Calculated properties

compound, symmetry, case, functional, remark, ⁹Be quadrupole coupling constant [MHz], electric field gradient asymmetry parameter
h-BN, #194, "Be_B–V_N complex, at the measured lattice, charge -1, spin 1/2, about C2v symmetry, nucleus: Be with 2 N at 1.58 Å, part of the defect, 2.23 Å from the atom with the most spin", HSE06, "the sign means little, as η is near 1", 1.78, 0.93